Relaxed structures from a DFT study of interstitial O near the interface of orthorhombic Hf0.5Zr0.5O2(100) on amorphous SiO2

They can include metastable forms and reference structures, such as a clean host or a free molecule. Learned potentials proposed many of the starting structures, and made any amorphous part.

A periodic cell (Hf50O349Si74Zr50, charge -1, net moment 1 μB), relaxed in HSE06:
523
Lattice="11.3553 11.343 0 -11.2586 11.343 0 0 0 25.8547" pbc="T T T"
O -1.614 7.971 0.017
O -1.55 19.311 0.03
O -0.108 10.239 0.052
O 2.957 17.337 0.1
O -0.036 21.576 0.058
O 2.887 5.99 0.16
O 4.962 7.637 0.237
O -6.343 7.655 0.243
O 7.278 8.838 0.246
O -4.509 12.408 0.19
O 6.805 12.395 0.163
O 0.352 6.773 0.316
O -4.029 8.848 0.266
O -1.939 13.231 0.285
O 9.375 13.218 0.28
O 0.433 18.127 0.307
O -8.837 10.917 0.378
O 2.447 10.911 0.373
O -6.356 15.471 0.412
O 4.975 15.48 0.386
Zr -2.187 4.116 0.956
Hf 1.099 4.967 0.964
Zr -8.839 13.168 0.961
Zr 2.453 13.153 0.965
Zr -2.122 15.467 0.961
Hf 1.201 16.341 1
Hf -7.738 9.294 1.084
Hf 3.561 9.292 1.069
Zr -0.015 8.579 1.21
Zr 0.051 19.919 1.219
Zr 4.651 5.833 1.306
Zr -4.479 10.686 1.296
Zr 6.843 10.681 1.283
Hf 5.967 14.119 1.348
Zr 4.696 17.18 1.282
Hf -3.081 7.387 1.408
Hf -0.806 11.934 1.441
Hf 10.523 11.934 1.439
Hf -5.342 14.122 1.375
Hf -3.028 18.734 1.402
O 8.801 10.742 1.743
O -0.392 3.704 1.844
O -2.525 10.746 1.755
O -7.013 12.949 1.786
O 4.297 12.958 1.767
O -4.715 6.199 1.869
O 1.861 8.449 1.881
O -0.334 15.071 1.86
O -4.666 17.545 1.873
O 1.928 19.788 1.881
O 2.02 3.402 2.442
O -5.989 10.061 2.415
O 5.318 10.084 2.397
O -3.569 14.666 2.439
O 7.731 14.661 2.416
O 0.941 1.085 2.457
O 0.965 12.418 2.455
O 2.056 14.711 2.453
O 3.164 16.888 2.539
O -2.414 5.601 2.586
O -1.404 7.917 2.563
O -2.374 16.953 2.594
O -1.358 19.272 2.566
O 3.204 5.58 2.658
O -7.147 7.875 2.688
O 4.153 7.913 2.661
O -0.296 10.218 2.689
O 6.529 12.357 2.728
O -0.221 21.567 2.694
O -4.792 12.359 2.759
O 0.709 6.137 2.93
O 7.484 8.702 2.949
O 0.733 17.516 2.928
O -3.82 8.676 2.967
O -8.286 10.733 3.014
O 3.013 10.735 3.013
O -5.963 15.392 3.003
O 5.328 15.408 2.986
O -1.504 1.626 3.098
O -1.47 12.979 3.098
Zr 0.26 2.847 3.62
Zr 2.424 7.321 3.621
Zr -6.67 11.837 3.629
Zr 4.645 11.843 3.602
Zr 0.292 14.187 3.623
Zr 2.472 18.646 3.637
Zr -4.241 5.117 3.655
Zr -2.052 9.688 3.733
Zr 9.271 9.696 3.724
Zr -4.202 16.462 3.66
Hf 3.434 4.078 4.026
Hf -0.994 6.292 4.024
Hf -5.658 8.56 3.994
Hf 5.648 8.592 3.967
Hf -10.038 10.878 3.988
Hf 1.248 10.865 3.971
Hf -3.31 13.16 4.028
Hf 8.005 13.156 4.007
Hf 3.466 15.403 3.967
Hf -0.968 17.657 4.021
O 3.534 13.318 4.406
O -0.961 4.238 4.525
O -5.463 6.503 4.489
O 5.833 6.538 4.47
O 1.242 8.779 4.481
O -3.188 11.12 4.528
O 8.123 11.105 4.521
O -7.736 13.337 4.461
O -0.895 15.608 4.54
O 1.338 20.144 4.505
O 0.517 1.282 5.019
O -1.704 8.093 5.048
O -6.229 10.331 5.028
O 5.065 10.347 5.019
O 0.558 12.618 5.024
O 7.355 14.901 5.035
O 2.845 17.108 5.008
O 2.761 5.818 5.119
O -3.951 14.91 5.063
O -1.686 19.447 5.057
O 1.692 3.547 5.232
O -2.815 5.831 5.225
O 1.723 14.883 5.207
O -2.779 17.175 5.227
O -7.322 8.044 5.325
O 3.952 8.088 5.267
O -0.591 10.381 5.274
O 6.269 12.623 5.291
O -0.514 21.723 5.266
O -5.053 12.641 5.352
O -4.28 8.862 5.642
O 0.201 6.536 5.713
O 6.968 8.814 5.658
O 2.407 11.04 5.703
O -8.794 11.106 5.697
O -2.069 13.384 5.748
O -6.559 15.619 5.708
O 0.268 17.915 5.684
O 9.212 13.377 5.75
O 4.707 15.529 5.759
Zr 2.347 13.12 6.246
Zr -2.22 4.084 6.303
Zr 4.574 6.358 6.288
Zr 0.097 8.644 6.265
Zr -4.435 10.897 6.292
Zr 6.866 10.876 6.293
Zr -8.946 13.137 6.287
Zr -2.148 15.43 6.31
Zr 0.132 19.995 6.281
Zr 4.657 17.602 6.357
Hf -3.141 7.474 6.584
Hf -7.642 9.666 6.625
Hf 3.649 9.707 6.62
Hf -0.879 11.992 6.62
Hf 10.406 11.98 6.603
Hf 5.867 14.11 6.639
Hf 1.378 16.483 6.6
Hf -3.134 18.783 6.601
Hf 1.366 5.136 6.657
Hf -5.396 14.237 6.669
O 4.18 12.76 6.956
O -4.804 6.389 7.105
O 1.93 8.559 7.125
O 8.711 10.798 7.139
O -4.833 17.599 7.112
O -0.367 3.998 7.157
O -2.614 10.884 7.184
O -7.121 13.128 7.191
O -0.308 15.317 7.181
O 1.953 20.008 7.161
O 2.994 17.268 7.478
O 0.811 1.152 7.574
O -1.381 7.993 7.649
O 5.406 10.221 7.645
O -5.893 10.269 7.646
O 0.891 12.509 7.608
O -1.364 19.319 7.638
O 3.151 5.67 7.69
O -3.63 14.799 7.719
O 7.554 14.857 7.709
O -2.489 5.719 7.838
O -0.254 10.251 7.829
O -2.485 17.048 7.845
O -0.229 21.587 7.83
O 1.981 3.409 7.941
O -7.032 8.019 7.937
O 4.27 7.992 7.87
O 6.685 12.388 7.907
O 2.117 14.76 7.938
O -4.733 12.532 7.993
O 0.777 6.282 8.336
O 7.52 8.592 8.323
O -3.757 8.652 8.318
O 0.75 17.624 8.331
O -1.57 1.819 8.392
O 3.062 10.796 8.401
O -8.226 10.882 8.363
O -1.471 13.135 8.424
O -6.011 15.329 8.42
O 5.035 16.253 8.398
O 5.131 14.233 8.605
Zr 0.164 2.9 8.936
Zr -4.295 5.344 8.917
Zr 2.507 7.453 8.876
Zr -2.066 9.772 8.892
Zr 9.226 9.761 8.885
Zr 4.791 12.048 8.896
Zr -4.326 16.59 8.917
Zr 2.527 18.763 8.869
Zr -6.514 12.014 8.958
Zr 0.264 14.246 8.952
Hf -10.074 10.823 9.134
Hf -1.06 6.461 9.187
Hf 1.22 10.843 9.168
Hf -1.055 17.785 9.184
Hf 3.421 4.059 9.35
Hf -5.584 8.762 9.296
Hf 5.697 8.753 9.285
Hf 7.934 13.313 9.338
Hf -3.314 13.302 9.352
Hf 3.525 15.194 9.48
O 5.704 6.639 9.689
O 1.205 8.775 9.65
O 1.257 20.129 9.66
O -0.97 4.393 9.822
O -5.452 6.759 9.776
O -0.924 15.714 9.838
O -2.98 11.321 9.991
O 8.342 11.315 9.977
O -7.708 13.342 10.002
O 0.659 1.234 10.07
O 0.656 12.571 10.132
O 3.497 13.153 10.127
O -1.689 8.191 10.237
O 5.208 10.54 10.207
O 2.828 17.153 10.212
O -1.659 19.527 10.236
O 2.741 5.856 10.255
O -6.135 10.512 10.251
O -2.849 6.022 10.404
O -0.59 10.397 10.371
O -3.95 15.081 10.406
O 7.359 15.123 10.386
O -2.847 17.339 10.406
O -0.53 21.745 10.359
O 1.614 3.567 10.625
O -7.407 8.222 10.579
O 3.905 8.242 10.562
O -5.049 12.835 10.639
O 6.312 12.828 10.681
O 1.67 14.873 10.657
O 7.019 8.987 10.943
O 0.025 6.586 11.013
O -4.254 9.029 10.966
O -6.589 15.681 11.046
O 0.073 17.927 11.007
O -2.145 2.256 11.113
O -9.03 10.862 11.114
O 4.743 15.632 11.107
O 2.183 10.797 11.188
O -2.108 13.589 11.152
Zr 4.46 6.434 11.445
Zr 4.528 17.769 11.425
Zr 0.175 20.039 11.443
Zr -2.251 4.309 11.478
Zr 0.14 8.699 11.451
Zr -9.086 12.907 11.499
Zr -2.21 15.648 11.49
Hf 9.999 11.781 11.637
Zr 2.165 12.833 11.608
Zr -4.567 11.01 11.692
Zr 6.722 10.987 11.687
Hf -1.298 11.781 11.662
Hf 1.238 5.288 11.848
Hf -3.078 7.596 11.837
Hf 1.291 16.627 11.824
Hf -3.03 18.93 11.83
Hf -5.352 14.419 12.104
Hf 5.988 14.395 12.149
O -4.909 6.373 12.18
O 6.384 6.409 12.158
O 1.815 8.225 12.314
Hf -7.954 9.515 12.305
O 1.855 19.619 12.305
Hf 3.33 9.5 12.354
O -0.439 4.016 12.505
O -0.395 15.368 12.521
O 0.258 1.508 12.569
O -2.86 11.167 12.619
O 8.439 11.172 12.598
O 0.253 12.853 12.649
O 3.008 5.829 12.835
O 3.057 17.184 12.805
O -1.418 8.211 12.88
O -0.349 10.353 12.947
O -1.374 19.555 12.88
O -0.319 21.71 12.934
O -2.517 5.83 12.988
O 3.459 12.279 13.047
O -7.81 12.357 12.971
O -2.479 17.179 12.99
O -6.147 10.42 13.08
O 5.157 10.393 13.095
O -5.197 12.643 13.14
O -6.68 7.743 13.184
O 4.612 7.754 13.197
O 6.094 12.612 13.162
O -3.807 15.184 13.229
O 1.889 3.285 13.264
O 1.927 14.606 13.299
O 7.53 15.166 13.251
Si 0.276 2.884 13.389
Si 0.303 14.252 13.435
O -4.017 8.296 13.543
O 7.286 8.316 13.53
Si -5.194 7.242 13.581
Si 6.108 7.266 13.572
O 4.571 14.734 13.591
O -6.733 14.781 13.567
O 0.799 5.854 13.773
Si 4.817 11.836 13.815
Si -6.487 11.872 13.778
O 0.86 17.199 13.752
Si -0.982 9.304 14.019
Si -0.936 20.657 14.011
Si -3.471 5.181 14.147
Si -3.444 16.528 14.14
O 2.702 9.847 14.221
O -8.589 9.876 14.184
Si 2.272 6.129 14.323
Si 2.332 17.487 14.298
Si 3.158 3.518 14.374
Si 3.206 14.854 14.396
O -4.801 6.035 14.633
O -4.765 17.395 14.617
O -0.275 2.684 14.844
O 0.286 8.741 14.832
O 0.343 20.109 14.815
O -0.237 14.061 14.897
O -2.113 9.617 15.132
O 9.19 9.615 15.129
O 2.889 4.892 15.171
O 2.504 7.434 15.224
Si 1.853 8.921 15.21
O 2.952 16.253 15.152
O 2.559 18.8 15.187
Si 1.916 20.294 15.174
O -6.511 12.022 15.408
O 4.794 12.005 15.443
O -2.592 5.009 15.49
O -8.401 13.708 15.475
O 2.908 13.719 15.515
O -2.566 16.349 15.483
O -10.909 11.649 15.973
O 0.404 11.653 15.995
Si -0.246 1.784 16.18
Si -0.205 13.126 16.211
Si -7.166 13.178 16.365
Si 4.147 13.175 16.391
O -1.796 7.374 16.475
O -6.204 14.49 16.537
O -1.747 18.711 16.459
Si -2.103 8.963 16.628
O -1.755 12.926 16.619
O 9.558 12.947 16.59
O 5.118 14.48 16.557
Si -2.054 20.3 16.622
Si -1.897 5.787 16.737
O 1.759 9.546 16.723
Si -1.86 17.125 16.727
O 1.82 20.909 16.696
O -0.499 5.04 17.072
O -0.468 16.37 17.069
Si 0.582 21.852 17.14
Si 0.534 10.507 17.159
O 0.545 2.658 17.285
O 0.58 13.988 17.328
O -3.773 14.408 17.342
O -3.528 9.166 17.423
O 7.781 9.154 17.427
O -0.875 9.709 17.398
O 7.547 14.407 17.361
O -0.82 21.042 17.385
Si -5.235 14.92 17.754
Si 6.086 14.915 17.773
O -7.596 12.745 17.873
O 3.717 12.748 17.901
Si -2.564 13.514 17.88
Si 8.766 13.511 17.87
Si -0.213 3.823 18.114
O -2.685 5.568 18.115
Si -0.187 15.166 18.13
O -5.183 16.496 18.147
O -2.65 16.921 18.105
O 6.135 16.493 18.159
O 0.845 11.338 18.516
O -10.494 11.364 18.494
O -1.552 3.098 18.706
O -3.163 12.284 18.719
O 8.188 12.263 18.695
O -1.534 14.452 18.715
Si -4.227 8.92 18.892
Si 7.068 8.915 18.892
Si -3.98 5.809 19.008
Si -3.944 17.152 19.001
O -5.719 14.092 19.052
O 5.603 14.091 19.074
O -5.836 9.074 19.189
O 5.456 9.06 19.19
O 0.678 4.326 19.336
O -4.002 7.382 19.28
O 7.293 7.38 19.29
Si -7.024 13.192 19.341
O 0.704 15.672 19.348
Si 4.295 13.192 19.366
O 1.28 6.894 19.692
O 1.356 18.227 19.687
O -3.499 9.945 19.907
O 7.78 9.95 19.908
Si 0.322 10.944 19.993
Si -2.801 11.392 20.009
Si 8.51 11.382 20.002
O 0.667 20.708 19.99
Si 0.371 22.276 19.972
O 0.57 9.369 20.067
O -1.23 11.232 20.14
O -6.57 11.879 20.139
O 10.073 11.173 20.164
O 4.749 11.875 20.154
O -3.853 5.067 20.429
Si 1.171 5.429 20.373
O -8.196 8.692 20.443
O 3.087 8.708 20.425
O -7.979 14.002 20.387
O 3.346 14.001 20.416
O -3.813 16.403 20.417
Si 1.211 16.772 20.381
Si 1.55 8.225 20.576
Si -6.593 8.797 20.62
Si 4.691 8.788 20.617
Si 1.614 19.567 20.558
O 2.642 5.095 20.914
O 2.669 16.422 20.942
O -10.256 11.743 21.144
O 1.054 11.768 21.153
O -6.183 15.674 21.243
O 5.12 15.708 21.249
O -3.279 12.193 21.3
O 8.03 12.218 21.271
Si 3.557 3.893 21.436
O 5.203 7.443 21.361
O -6.05 7.462 21.357
Si 3.61 15.242 21.459
O 0.199 5.513 21.669
O -6.233 9.949 21.703
O 5.06 9.932 21.706
Si -6.576 11.515 21.72
Si 4.735 11.501 21.732
Si -4.676 15.948 21.701
Si 6.632 15.958 21.709
O 0.223 16.883 21.661
O 1.055 7.937 22.094
O 1.064 19.316 22.064
O -4.016 14.592 22.253
O 7.27 14.591 22.259
O -7.998 11.761 22.381
O 3.314 11.759 22.394
Si -4.021 13 22.445
Si 7.291 12.997 22.438
O -5.522 12.417 22.544
Si -9.571 11.97 22.575
Si 1.742 11.986 22.583
O 5.802 12.388 22.557
O -4.781 5.77 22.845
Si 0.46 6.615 22.837
O -4.747 17.106 22.832
Si 0.493 17.99 22.822
Si -5.802 7.031 22.9
Si 5.477 7.012 22.902
O 3.328 3.653 23.024
O 3.4 15.003 23.051
O 1.371 2.101 23.163
O 1.433 13.461 23.173
O 4.165 18.045 23.633
O 4.107 6.661 23.662
O -0.897 6.753 23.693
O -10.069 10.893 23.686
O 1.227 10.905 23.684
O -0.85 18.109 23.699
O -5.103 8.221 23.768
O 6.18 8.209 23.757
O -3.184 12.742 23.807
O 8.148 12.738 23.788
O 1.688 17.605 23.813
O 1.632 6.219 23.855
Si 2.48 2.83 24.14
Si 2.54 14.182 24.16
Si 2.9 18.308 24.642
Si 2.845 6.934 24.674
O -7.964 13.069 24.97
O 3.341 13.061 24.979
O 2.691 8.462 25.165
O 2.75 19.827 25.16
Si -1.107 6.433 25.285
Si -5.409 8.681 25.269
Si 5.89 8.667 25.262
Si -10.148 11.073 25.275
Si 1.136 11.08 25.272
Si -3.325 13.25 25.308
Si 7.996 13.235 25.292
Si -1.038 17.776 25.292
O 1.857 3.565 25.498
O -0.617 4.792 25.54
O 1.92 14.909 25.525
O 5.222 10.091 25.644
O 7.508 14.735 25.643
O -0.55 16.146 25.558
O -6.076 10.106 25.651
O -3.808 14.749 25.664
O 0.6 1.195 25.789
O -2.655 5.886 25.831
O 0.631 12.543 25.789
O -2.597 17.232 25.834
